First-principles data

LDA run on tetragonal BrFRb (space group I4/mmm) finished: electron effective mass = 0.93 mₑ
r2SCAN+rVV10 run on cubic elemental nitrogen (space group Pa-3) finished: cell volume per atom = 19.6 Å^3/atom
SevenNet-l3i5 (machine-learned potential) run on K3TeO3F3 (space group R3) finished: lowest Γ-point phonon frequency excluding acoustic modes (imaginary reported as negative) = 60.97 1/cm
HSE06 run on hexagonal Al2GaLa2Sn (space group P-6m2) (remark: doubtful: it includes the strain energy of another functional's geometry) finished: ΔH_f = -0.72 eV atom⁻¹